AcTe (space group P63/mmc)
functional: DFT (r2SCAN)
formation energy: -1.74 eV atom⁻¹

Zr3In4 (space group P4/mbm)
functional: DFT (r2SCAN)
mean atomic volume: 23.8 Å3/atom

cubic perovskite potassium bismuthate
functional: DFT (r2SCAN)
theoretical electronic band gap: 0.00 eV
experiment: KBiO3 (phase not stated): band gap = 2.04 eV

monoclinic Tl3Ag2BiTe4 (space group C2/m)
functional: r2SCAN+rVV10
formation energy: -0.26 eV atom⁻¹

tetragonal KBa4As3O (space group I4/mcm)
functional: r2SCAN+rVV10
mean atomic volume: 30.9 Å3/atom

LiAl(CN2)2 (space group C2/c)
functional: hybrid DFT (HSE06)
theoretical minimum direct band gap: 4.63 eV

cubic TlBaInF6 (space group F-43m)
functional: hybrid DFT (HSE06)
theoretical electronic band gap: 6.15 eV

monoclinic hafnium tritelluride (HfTe3) (space group P2_1/m)
functional: r2SCAN+D4
formation energy: -0.73 eV atom⁻¹

tetragonal Na4AuHg (space group I422), wavelength: 633, thickness: 10
functional: DFT (PBEsol)
C* value in CIELAB colour space: 9
solar absorptance of a flat surface: 22 %
daylight transmittance at a film thickness of 10 nm: 63 %
width of the hyperbolic energy window: 0.00 eV
polarization-dependent reflectance difference (633 nm): 20 points

cubic ScMo2 (space group Fd-3m)
functional: DFT (r2SCAN)
net magnetic moment μ: 0.00 μB per atom

Th3Ir (space group I-42m)
functional: DFT (r2SCAN)
net magnetic moment μ: 0.00 μB per atom

orthorhombic NaW2O2Br6 (space group Immm)
functional: r2SCAN+rVV10
theoretical electronic band gap: 0.00 eV

Sr3Ga2N4 (space group C2/c)
functional: DFT (r2SCAN)
net magnetic moment μ: 0.00 μB per atom

monoclinic In(TeO3)F (space group P2_1/c)
functional: r2SCAN, of the electrons alone, at long wavelengths
birefringence: 0.213
RI: 1.940

tetragonal Y3Pd9B2 (space group P4/mmm)
functional: DFT (r2SCAN)
formation energy: -0.73 eV atom⁻¹

monoclinic zirconium triselenide (ZrSe3) (space group P2_1/m)
functional: r2SCAN, without spin-orbit coupling
me*: 0.32 m_e

orthorhombic SrLaAu4 (space group Imm2)
functional: linear response in PBEsol
total EPC strength: 0.47

rhombohedral Hf4Sn3B4 (space group R3m), compare: mixture
functional: BEEF-vdW against the same mixture
formation energy from competing phases (BEEF-vdW): 36 meV atom⁻¹

Li3H2 (space group R-3m)
functional: DFT (r2SCAN)
photon-energy span of the optically clear window above the lowest-lying plasmon mode: 0.69 eV
width of the hyperbolic energy window: 1.01 eV
C* value in CIELAB colour space: 46
L*: 49
redness (a*): 43
yellowness (b*): 18

orthorhombic NbFeB3 (space group Cmcm)
functional: DFT (PBEsol)
ρ_calc: 7.01 g/cm³
DOS at EF: 0.35 per eV per atom

hexagonal ZrPtP (space group P-6m2)
functional: DFT (PBE)
net magnetic moment μ: 0.00 μB per atom

orthorhombic EuWB4 (space group Cmmm)
functional: DFT (r2SCAN)
formation energy: -0.42 eV atom⁻¹

Rh3Te4 (space group C2/m)
functional: DFT (r2SCAN)
spin polarization of the current (negative for minority spin): 0.0 %

Ca3SbH(BH4)2 (space group P21), no spin
functional: DFT (r2SCAN)
ρ_calc: 2.33 g/cm³
cohesive energy per atom: 3.37 eV atom⁻¹

tetragonal NaLiBe2F6 (space group P4_32_12)
functional: DFT (r2SCAN)
formation energy: -3.33 eV atom⁻¹

wurtzite-derived Mg2SbN3 (space group Cmc2_1)
functional: r2SCAN+rVV10
theoretical electronic band gap: 1.97 eV

RbKMoO4 (space group C2/m)
functional: DFT (r2SCAN)
net magnetic moment μ: 0.00 μB per atom

NaPS2 (space group C2/c)
functional: HSE06+D3
theoretical electronic band gap: 2.46 eV

tetragonal bismuth(III) oxyiodide
functional: DFT (r2SCAN)
formation energy: -1.05 eV atom⁻¹

orthorhombic Cs3AgGe4 (space group Pmmn), temperature: 300
functional: Boltzmann equation in PET-MAD, on a structure that the potential relaxed and DFT didn't
average lattice thermal conductivity at 300 K from the Boltzmann transport equation with a machine-learned potential: 0.28 W m⁻¹ K⁻¹
lattice thermal conductivity along the most conductive direction at 300 K from the Boltzmann transport equation with a machine-learned potential: 0.34 W m⁻¹ K⁻¹
MLIP-BTE phonon thermal conductivity at 300 K, minimised over all directions: 0.24 W m⁻¹ K⁻¹
lattice thermal conductivity anisotropy ratio κ_max/κ_min at 300 K (BTE, machine-learned potential): 1.41
directionally averaged lattice thermal conductivity κL of the isotopically pure crystal at 300 K from the phonon BTE with an ML potential: 0.28 W m⁻¹ K⁻¹
average phonon broadening relative to mode frequency at 300 K from the BTE with a machine-learning force field: 7.5 %

orthorhombic LuAlF6 (space group Pca2_1)
functional: DFT (r2SCAN)
remark: without LO-TO splitting
highest Γ-point phonon frequency: 808 cm⁻¹

RbCaI3 (space group Pnma)
functional: DFT (r2SCAN)
mean atomic volume: 42.6 Å3/atom